{"formula": "B6PtRh5", "sg": "R32, no. 155", "case": "-0.5% biaxial strain parallel to (0001)", "xc": "GGA-PBEsol", "lattice constant a [Å]": 5.896, "lattice constant c [Å]": 12.05, "density [g/cm³]": 10.63, "mean distance to the nearest neighbour [Å]": 2.087, "shortest distance from Rh to its first shell of neighbours [Å]": 2.177, "longest distance from Rh to its first shell of neighbours [Å]": 2.213}
{"formula": "AgBa2Ni3O6", "sg": "Fmmm, no. 69", "xc": "PBE+U", "lattice constant a [Å]": 8.835, "lattice constant b [Å]": 11.56, "lattice constant c [Å]": 14.07}
{"formula": "Co2Ge6In", "sg": "P4/mbm, no. 127", "xc": "GGA-PBE", "lattice constant a [Å]": 6.101, "lattice constant c [Å]": 8.207}
{"formula": "V5B2Si", "sg": "I4/mcm", "xc": "r²SCAN", "lattice constant a [Å]": 5.758, "lattice constant c [Å]": 10.71, "density [g/cm³]": 5.696, "mean distance to the nearest neighbour [Å]": 2.177, "shortest distance from V to its first shell of neighbours [Å]": 2.224, "longest distance from V to its first shell of neighbours [Å]": 2.677, "observed": "a = 5.81, c = 10.79 Å (T2, X-ray powder diffraction)"}
{"formula": "CdPbSnTe3", "sg": "Cm, no. 8", "case": "+3% uniaxial deformation along [100]", "xc": "GGA-PBEsol", "lattice constant a [Å]": 19.86, "lattice constant b [Å]": 4.413, "lattice constant c [Å]": 8.783, "density [g/cm³]": 7.322, "mean distance to the nearest neighbour [Å]": 3.053, "shortest distance from Sn to its first shell of neighbours [Å]": 3.067}
{"formula": "CaFeO8V3", "sg": "Cmc2_1, no. 36", "xc": "PBE+U", "lattice constant a [Å]": 6.165, "lattice constant b [Å]": 10.68, "lattice constant c [Å]": 9.263}
{"formula": "BIr3Li3Zr2", "sg": "R3m, no. 160", "xc": "GGA-PBEsol", "lattice constant a [Å]": 5.685, "lattice constant c [Å]": 13.27, "density [g/cm³]": 10.60, "mean distance to the nearest neighbour [Å]": 2.223}
{"formula": "CdHgSnTe4", "sg": "I-4, no. 82", "xc": "GGA-PBEsol", "lattice constant a [Å]": 6.202, "lattice constant c [Å]": 12.20, "density [g/cm³]": 6.670, "mean distance to the nearest neighbour [Å]": 2.800}
{"formula": "Ga5InP6", "sg": "Cm, no. 8", "case": "+3% biaxial strain parallel to (001)", "xc": "GGA-PBE", "lattice constant a [Å]": 21.13, "lattice constant b [Å]": 4.064, "lattice constant c [Å]": 6.747, "density [g/cm³]": 3.989, "mean distance to the nearest neighbour [Å]": 2.420, "shortest distance from P to its first shell of neighbours [Å]": 2.376}
{"formula": "Pd3Cu3Sn2", "sg": "Pmm2", "xc": "GGA-PBEsol", "lattice constant a [Å]": 4.480, "lattice constant b [Å]": 5.683, "lattice constant c [Å]": 4.664, "density [g/cm³]": 10.45, "mean distance to the nearest neighbour [Å]": 2.678}
{"formula": "As3BIn2", "sg": "P3m1, no. 156", "case": "-1% uniaxial deformation along [0001]", "xc": "GGA-PBEsol", "lattice constant a [Å]": 4.007, "lattice constant c [Å]": 9.936, "density [g/cm³]": 5.591, "mean distance to the nearest neighbour [Å]": 2.352, "shortest distance from In to its first shell of neighbours [Å]": 2.548, "longest distance from In to its first shell of neighbours [Å]": 2.604}
{"formula": "Br3Cl3Cs2Ge2", "sg": "P-4m2, no. 115", "case": "at 1.5 GPa", "xc": "GGA-PBE", "lattice constant a [Å]": 5.394, "lattice constant c [Å]": 10.76, "density [g/cm³]": 4.017, "mean distance to the nearest neighbour [Å]": 2.895, "shortest distance from Cs to its first shell of neighbours [Å]": 3.753, "longest distance from Cs to its first shell of neighbours [Å]": 3.865}